HSE06 hybrid DFT predicts that ordered In0.5Sc0.5N (P-3m1) has a calculated band gap of 2.09 eV.
HSEsol predicts that Na2ZnSnSe4 (I-42m) (I-42m order with 33% unlike pairs) has a calculated band gap of 1.07 eV.